Al (space group Fm-3m), randomly placed Sb atoms on Al sites, 12.0 per 100 lattice sites / GGA-PBEsol (remark: a cell changed shape, which a film might not allow) / typical d_NN(Sb–Sb) 3.28 angstrom / typical d_NN(Sb→Al) 2.87 angstrom / typical d_NN(Al–Al) 2.78 angstrom